Simulation summary

SiH(NMe2)3 adsorbed on fluorinated monoclinic ZrO2(-111), with 18.0 F per nm², molecular adsorption, coverage 0.75 nm⁻²; rev-vdW-DF2//r2SCAN+rVV10 (remark: not checked against measurements; the surface is metastable, as it has a lower form); adsorption energy E$_{ads}$ (negative = exothermic): -0.71 eV
amorphous SiO$_2$ surface carrying 4.1 × 10¹⁴ OH/cm², band of the antisymmetric deformation of CH3 bonded to C (mixed with the scissor of CH2 bonded to C and N; antisymmetric deformation of CH3 bonded to N; 7 modes per cell) at the reacting site before the step O-H* + O-Hf(NEtMe)3* → (O)2Hf(NEtMe)2* + HNEtMe (earlier: Hf(NEtMe)4 binds at O-H and loses NEtMe as HNEtMe), simulation cell of 1.5 nm²; rev-vdW-DF2 (remark: such values missed their lab check in r2SCAN+rVV10; one small patch, and a learned potential made the glass); intensity-weighted band center in the harmonic approximation: 1436 1/cm